Simulation summary

[HSE06+D3(BJ)] PtSn2NbS8 (P2/m), isolated sheet, 1-layer (remark: doubtful): work function = 5.62 eV
[r²SCAN+SOC] Ba2Pd4AuSn3 (P-4m2), neutral Sn vacancy (4-fold site), 40-atom cell: density of states within about 0.4 eV of the Fermi level = 0.487 states/eV per atom
[r2SCAN] ZnCu2Br4 (P-42m): lattice constant a = 5.653 Å, lattice constant c = 5.516 Å
[LDA] Ru3Co2Ni (P3m1), (11-20) surface, 5.3 Å film: density of states within about 0.2 eV of the Fermi level = 1.442 states/eV per atom, spin polarisation near the Fermi level = -28.73 %, largest spin moment on one atom = 1.818 μB
[PBEsol] Sn2Ca6NS (Fm-3m), sodium at the calcium position (Na(Ca)), site fraction 1/18: substitution energy = 1.59 eV
[r2SCAN] AlB2-type titanium diboride (P6/mmm), niobium at the titanium position (Nb(Ti)), doped with 12.5% niobium: density of states within about 0.4 eV of the Fermi level = 0.169 states/eV per atom
[HSE06] Sn2Ca6NF (I4/mmm), germanium at the tin position (Ge(Sn)), site fraction 1/6: substitution energy = 0.54 eV
[LDA] SnLu2Cl2 (P-3m1), isolated sheet, 1-layer: cleavage energy = 0.12 J/m2
[HSE06] BaPd2SnSb (P4/nmm), (100) surface, 7.0 Å film (remark: doubtful: it includes the strain energy of another functional's geometry): surface energy = 0.76 J/m2
[r²SCAN+SOC] Zr2AuAg (P4mm), (110) surface, 9.8 Å film: surface energy = 1.57 J/m2
[r2SCAN] CrMo2W2C5 (Amm2), oxygen at the carbon position (O(C)) (site 4 of 5), site fraction 1/25: density of states within about 0.4 eV of the Fermi level = 0.182 states/eV per atom
[WC] CuRuYLa (110) (F-43m), 4.9 Å thick film: density of states within about 0.2 eV of the Fermi level = 0.756 states/eV per atom
[r2SCAN] NiCoLa2O6 (11-20) (R-3), 10.9 Å thick film: electron affinity = 5.11 eV
[r2SCAN] V2MgO4 (I4_1/amd), iron at the vanadium position (Fe(V)), site fraction 1/8 (remark: doubtful: the cells may differ in a second way, such as a distortion that only some of them made, so their differences needn't come from the stated change): density of states within about 0.4 eV of the Fermi level = 0.316 states/eV per atom
[HSE06+D3(BJ)] V2Se (P4/nmm), isolated sheet, 2-layer-thick film: work function = 4.04 eV
[PBEsol+DMFT] La4Ni3Sb8 (P-4m2): largest lasting moment of a d shell in the paramagnet = 0.075 μB, largest instantaneous moment of a d shell = 0.989 μB
[PBEsol+DMFT] Fe3Pt4Ni2 (C2/m), (100) surface, 3.9 Å film: largest lasting moment of a d shell in the paramagnet = 2.949 μB, largest instantaneous moment of a d shell = 3.056 μB
[HSE06] La5Ag3 (P4/mmm), (110) surface, 13.3 Å film: density of states within about 0.2 eV of the Fermi level = 0.835 states/eV per atom
[rVV10] W3NbSe6Te2 (P3m1), sulfur at the tellurium position (S(Te)) (site 1 of 2), site fraction 1/8: density of states within about 0.4 eV of the Fermi level = 0.291 states/eV per atom
[HSE06] ZnCd4S5 (I-4), arsenic at the sulfur position (As(S)) (next to 4 Cd), site fraction 1/15 (remark: doubtful: it includes the strain energy of another functional's geometry): substitution energy = 2.60 eV
[PBEsol] Mo2W3Ta3 (P-1): density of states within about 0.4 eV of the Fermi level = 0.514 states/eV per atom
[r2SCAN] Cu4Ni3 (I4/mmm), neutral vacancy on the copper sublattice (V(Cu)) (site 2 of 2), 35-atom supercell (remark: doubtful): spin polarisation near the Fermi level = -42.36 %, net spin moment of the cell = 7.252 μB
[r²SCAN+SOC] Ti3Ge (110) (Cmcm), 10.0 Å thick film: work function = 3.53 eV
[r2SCAN] strontium chromate (001) (I4_1/a), 12.3 Å thick film: electron affinity = 4.60 eV